Simulation summary

Q: What does r2SCAN+rVV10//rev-vdW-DF2 give for HCO adsorbed on the Ir(111) surface with 1.9 preadsorbed EtCp ligands per nm² (supercell area of 1.61 nm²) (remark: the same calculation in rev-vdW-DF2 missed its lab check on clean surfaces; the clean surface's cell may differ in width)?
A: The change in adsorption energy relative to the clean surface (positive = weaker binding) is 0.13 eV.

Task: estimate the LC-ωPBE-D3(BJ)/SMD//B3LYP-D4 result for the aqueous cleavage of the Si-O bond of Si(OH)3-OPO(OH)2 (a cluster model of phosphosilicate glass) by HF2⁻ with NH4⁺ (3 further explicit waters, etchant at 1 mol/L, its parts already together, associative path) (remark: this method missed its lab check; the change with temperature is unreliable).
Answer: log10 of the per-bond transition state theory rate in s⁻¹ at 80 °C with 1 M preformed etchant complex 7.4

Task: estimate the LC-ωPBE-D3(BJ)/SMD//B3LYP-D4 result for aqueous H2O2 oxidation, with NH3 participating, of the Ge–Si bond in a cluster mimicking SiGe (Ge(SiH3)(OH)2-SiH3) (3 additional explicit water molecules, 1 M preassociated etchant, stepwise oxidation) (remark: this method missed its lab check).
Answer: Gibbs energy of the third transition state relative to the separated reactants (Ge-O forms, O-O breaks and H transfer, 25 °C) 79.0 kJ/mol

Task: estimate the optB88-vdW//rev-vdW-DF2 result for the decomposition of AlH(CH3)2* to AlH(CH3)* + CH3* on CO-covered Al/Co-terminated CoAl(110) at 6.6 CO/nm² (supercell area of 0.91 nm²) (remark: the same calculation in rev-vdW-DF2 missed its lab check on clean surfaces' barriers; the layer rearranges into a higher form than its reference, and a lower one may exist).
Answer: activation energy from the adsorbed reactant 0.80 eV, activation barrier for the back reaction starting from separately adsorbed products 1.00 eV and saddle-point energy with respect to the gaseous reactant -1.16 eV